Simulation summary

Calculations on an O atom (bonded to 2 In and 1 Ga; 3.09 Å from the defect) at an O vacancy holding one H (charge -1; as H on metal; the missing O was bonded to 3 In and 1 Ga; nearest metals Ga at 1.6 Å, In at 2.3 Å, In at 2.6 Å, In at 3.0 Å and In at 3.6 Å) in amorphous oxide of In and Ga in the atomic ratio 3:1 with DFT (r2SCAN) (remark: such values missed their lab check; a learned potential made the glass; it may ionize in a larger cell; metals trap two of the electrons, and in HSE06 such forms are almost never as stable as charge +1) yield a ¹⁷O quadrupolar coupling constant C_Q of 5.01 MHz and an asymmetry parameter of the nuclear quadrupole interaction of 0.57. Calculations on magnesium-doped HfO2 in the polar Pca2_1 phase, Mg on 3.12% of cation sites with compensating V_O on 1.56% of O sites ((001)-oriented film at +3% epitaxial strain, biaxial, one Hf31MgO63 special quasirandom structure, uniform switching in which polar layers become spacers and vice versa) with DFT (LDA) (remark: the same calculation in r2SCAN+rVV10 missed its lab check; real films switch at far lower fields) yield an intrinsic coercive field from the maximum slope of the switching path, forward of 40.6 MV/cm and a backward intrinsic coercive field (maximum-slope estimate from the switching path) of 38.4 MV/cm. With DFT (r2SCAN), we obtain for an In atom (neighbours O at 2.07, 2.10, 2.13, 2.16 and 2.32 Å; nearest metal Zn at 2.97 Å; 4.09 Å from the defect) at an O vacancy holding two H (charge +1; as one H on metal and a hydroxyl; the missing O was bonded to 1 In, 1 Ga and 1 Zn; nearest metals Ga at 1.7 Å, Zn at 2.0 Å, Zn at 2.9 Å, In at 3.0 Å and In at 3.6 Å) in low-density a-InGaZnO4 model with ρ = 5.24 g·cm⁻³ (remark: a learned potential made the glass) a site-projected s spin magnetisation (PAW sphere) of 0.009 electrons, a p contribution to the atom's net spin in its projector augmented-wave (PAW) sphere of 0.003 electrons and a d contribution to the atomic spin moment inside the PAW sphere of 0.001 electrons. Calculations on a bilayer of α-In2Se3 (fourfold side up) on α-In2Se3 (fourfold side down) midway between AbBcA BaCcB and AbBcA CbAaC stacking (compressed along the stacking direction at 0.5 GPa, stacking written bottom first, anions in caps) with rev-vdW-DF2 (remark: not checked against measurements; a layer's own planes slip at some shifts, so it may keep its form only by symmetry; sensitive to the choice of valence shells) yield an energy (enthalpy) relative to AbBcA BaCcB stacking of 30.08 meV per unit cell and a vdW gap d_vdW (atomic plane to atomic plane) of 2.968 angstrom. Calculations on the SiH3Cl* → SiH2Cl* + H* step on ruthenium/silicon-terminated CsCl-type RuSi(110) with r2SCAN+rVV10//rev-vdW-DF2 (remark: the same calculation in rev-vdW-DF2 missed its lab check; it probably has a faster way to split) yield a reaction barrier measured from the adsorbed reactant of 0.42 eV and an E_a,app (from the gas-phase reactant) of -1.47 eV. With PBE0-D3(BJ) on r2SCAN+rVV10 geometries, we obtain for the reaction Si-O + H2 → Si-H + H-O of one molecule with one Si-O bond in non-crystalline silicon oxycarbide containing 9 atom % C but no H (simulation cell Si42C10O64) (single site chosen for low product energy, bond length: 1.68 Å, attacked Si coordination: 3 O + 1 C, leaving O coordination: 2 Si, bond angle at that O: 125°) (remark: the glass is a bond-switching model) a calculated HOMO–LUMO gap at Γ of the initial molecule-free cell of 7.16 eV, a calculated supercell band gap at Γ with the unreacted molecule nearby of 7.20 eV, a calculated HOMO–LUMO gap of the transition-state cell at Γ of 7.31 eV and a calculated Γ-point electronic gap of the cell in the reaction's final state of 7.42 eV. Calculations on Pca2_1 HfO2 with 12.5 cat.% Y filling consecutive cation layers one by one along the a axis and compensating V_O on 3.12% of O sites (relaxed lattice, Hf28Y4O62 simulation cell) with hybrid DFT (HSE06) (remark: not checked against measurements) yield a B_VRH of 212 GPa and a Hill-averaged shear modulus of 97 GPa. With ωB97M-V//ωB97X-D3(BJ), we obtain for the product complex of the gas-phase ligand exchange Ni(CH2CHCH2)2 + SiH2Cl2 → Ni(CH2CHCH2)Cl + SiH2ClCH2CHCH2 (singlet) (remark: not checked against measurements) a ΔH_298 with respect to the isolated reactants of -37.1 kJ/mol. Calculations on C on N's site in BN in F-43m (charge -1, no free-carrier scattering, 1e20 defects/cm³) with HSE06 (partly with r2SCAN force constants) + T-matrix and Boltzmann transport (remark: the same calculation in r2SCAN missed its lab check on dopants that give free carriers; the defect's scattering is probably a little low) yield a reduction in lattice thermal conductivity at 300 K of 1.8 % and an additional thermal resistivity at 300 K of 0.021 m K/kW. With r2SCAN with semicore states, we obtain for an O atom (bonded to 2 Ga and 1 Zn at 1.81 to 2.02 Å) in non-crystalline In–Ga–Zn oxide with [In]:[Ga]:[Zn] = 1:2:1 (pristine, quenched model 4) (remark: such values missed their lab check; a learned potential made the glass) a ¹⁷O quadrupolar coupling constant C_Q of 5.62 MHz. With hybrid DFT (HSE06), we obtain for Zn on Hf's site in HfZrO4 in Pc (an ordered alloy, in its lowest form at each charge) (remark: not checked against measurements) a relaxation volume for q = -2, E_F at the VBM of 3.2 Å^3, a ΔV_rel (q = -2, E_F = E_C) of -0.3 Å^3, a change in formation energy per unit tensile biaxial strain in the (001) plane for charge state -2 with the Fermi level at the valence band maximum of -32 meV/% and a linear coefficient of E_f(ε) for uniaxial stress in the [100] direction, ε > 0 in tension, charge state -2, ε_F at the VBM of 26 meV/%. Calculations on interstitial Ni in rutile TiO2 in P42/mnm with DFT (r2SCAN) yield a Bader charge of the Ni atom in charge state +4 of 1.51 e, a Bader charge of the Ni atom in charge state +3 of 1.39 e, a Bader charge of the Ni atom in charge state +2 of 1.24 e and a Bader charge of the Ni atom in charge state 0 of 0.69 e. With TASK on r2SCAN+rVV10 geometries, we obtain for a polar Pca2_1 Hf0.5Zr0.5O2(001) slab between the (110) faces of two tungsten electrodes shorted together (8 cation layers thick, ordered alloy, bcc W strained to match the film, abrupt single-domain model, polarization referenced to cubic fluorite, 1/2 H added per outermost cation at the top interface) (remark: not checked against measurements; such voltages were far off in lab checks, mostly with the wrong sign) a V_bi at D = 0 (top electron barrier minus bottom) of 0.04 V. Calculations on bis(cyclopentadienyl)dihydridomolybdenum adsorbed on a full inhibitor layer of acetic acid (bound by AcOH → C2H3O2* + ½ H2; 7.4 per nm²), less one molecule per cell, on bare W(110) (1.48 nm² cell, gas at 10 Pa) with transition-state theory on optB88-vdW//r2SCAN+rVV10 (remark: not checked against measurements; with estimated vibrations) yield a log10(equilibrium coverage) of the molecularly adsorbed species at 250 °C, as a fraction of sites and with reactions neglected of -8.6. Calculations on fluorinated m-HfO2(-111) (18.3 F/nm²) with adsorbed Co(CO)3(NO) (undissociated, 0.76 molecules/nm²) with rev-vdW-DF2//r2SCAN+rVV10 (remark: not checked against measurements; the surface is metastable, as it has a lower form) yield an electronic adsorption energy ΔE_ads, exothermic negative of -0.41 eV. With r2SCAN+rVV10, we obtain for 1-hexyne adsorbed on amorphous Si3N4 with 4.3 NH2 and 4.3 NH per nm² (1.16 nm² cell) (remark: one patch of a glass that a learned potential made; the slab has a lower form) a shortest hydrogen–nitrogen distance, from the molecule to the surface of 2.19 angstrom and a Q_Bader(adsorbate) of -0.01 e.